DFT results

- Pb2TiSnO6 in P4/mmm: r2SCAN mean electron mass 0.30 m_e
- MgLaYO4 in I4mm, on the lattice of MgLaScO4: r2SCAN mean electron mass 0.53 m_e
- monoclinic ordered In$_{0.6}$Al$_{0.4}$Sb in #5, in the unit cell of Ga$_{3}$Al$_{2}$Sb$_{5}$: r2SCAN mean electron mass 0.27 m_e
- hexagonal ordered W$_{0.5}$Mo$_{0.5}$Se$_{2}$ in #187, biaxially strained by +0.5% in the (0001) plane: r2SCAN mean electron mass 0.52 m_e
- monoclinic HfZrTi$_{2}$O$_{8}$ in #3, +1.5% strain applied along the [010] axis: PBEsol mean electron mass 1.95 m_e
- Ge2SiN4 in I-42d, -2% biaxial strain in the (001) plane: LDA mean electron mass 0.33 m_e
- B4N3P in P-6m2: PBE+D3(BJ) (remark: doubtful: the gap is so narrow that the bands may be inverted) mean electron mass 0.06 m_e
- Rb2SeCl3I3 in R3m: PBE+D3(BJ) mean electron mass 0.41 m_e
- trigonal Pb$_{3}$HfZrTiO$_{9}$ in #156, under biaxial strain of +2% in the (0001) plane, other dimensions fixed: r2SCAN (remark: doubtful) mean electron mass 0.93 m_e
- monoclinic TiSiO$_{4}$ in #5: PBEsol mean electron mass 2.12 m_e
- Janus SnSSe in #156: rev-vdW-DF2 mean electron mass 0.32 m_e
- monoclinic GeSi$_{2}$N$_{4}$ in #11, under biaxial strain of +3% in the (001) plane, other dimensions fixed: PBEsol mean electron mass 0.39 m_e